DFT results

crystal & symmetry & theory & result \\
\hline
C$_{4}$H$_{10}$ClNO & No. 2 & HSE06 hybrid DFT & calculated minimum direct energy gap 7.06 eV; calculated energy gap including spin-orbit interaction 6.90 eV \\
Ag3MnCl6 & P21/c & HSE06 hybrid DFT & calculated minimum direct energy gap 0.43 eV \\
La$_{3}$RhSe$_{2}$ & No. 139 & r2SCAN+rVV10 & unscreened free-electron (Drude) plasma energy 3.53 eV; smallest principal value of unscreened ħω_p 2.62 eV; lowest-energy plasmon 1.33 eV; photon-energy span of the clear window above the plasmon 0.00 eV; α$_{s}$ (opaque sample) 62 %; visible transmittance T$_{vis}$ at a film thickness of 10 nm 60 % \\
Y6InSe3S2 & C2/m & r2SCAN meta-GGA & orbital-resolved DOS at E$_{F}$ for Y 4d (eV⁻¹ per Y atom) 0.69; orbital-resolved DOS at E$_{F}$ for In 5s (eV⁻¹ per In atom) 0.006; orbital-resolved DOS at E$_{F}$ for In 5p (eV⁻¹ per In atom) 0.39; orbital-resolved DOS at E$_{F}$ for Se 4p (eV⁻¹ per Se atom) 0.088; orbital-resolved DOS at E$_{F}$ for S 3p (eV⁻¹ per S atom) 0.059 \\
Am$_{4}$Pd$_{3}$Cu & No. 25 & r2SCAN meta-GGA & average volume per atom 23.8 Å^3/atom \\
ScW2Al4 & I4/mmm & r2SCAN meta-GGA & enthalpy of formation -0.30 eV/atom \\
Pt$_{5}$CuSi & No. 123 & r2SCAN meta-GGA & abs. cross section per particle volume (small sphere in water, 400–700 nm) 17 μm²/μm³; abs. cross section per particle volume (small sphere in water, 700–1350 nm) 4.1 μm²/μm³ \\
BaCuZn$_{2}$ & No. 166 & r2SCAN meta-GGA & resistivity–mean free path product along the worst axis 25.8 ×10⁻¹⁶ Ω m² \\